Simulation summary

compound; system; theory; remark; projectile depth position (t = 64.4 fs) [Å]; projectile depth position (t = 77.8 fs) [Å]; projectile depth position (t = 88.6 fs) [Å]; projectile depth position (t = 99.2 fs) [Å]
graphite (0001) substrate; one impact of a neutral 36 eV Ar atom, incident along the normal, aimed at a point 0.1 Å from the highest C atom, on a line that passes 0.10 Å from C at the top and 1.36 Å from C at the top, slab at 0 K, depths below the host's highest atom, negative above it; r²SCAN molecular dynamics; one trajectory, not a mean; -0.76; -1.43; -2.08; -2.73